DFT results

DFT (PBEsol) predicts that BaZnOS [#63] (-3% uniaxial strain along [100], other dimensions held) has a strain energy per atom of 8.798 meV atom⁻¹ and a uniaxial tensile stress (negative in compression) of -4.716 GPa.
DFT (PBE) gives rock-salt LiH (-2% uniaxial strain along [111]) a strain energy per atom of 1.165 meV atom⁻¹ and a uniaxial tensile stress (negative in compression) of -2.052 GPa.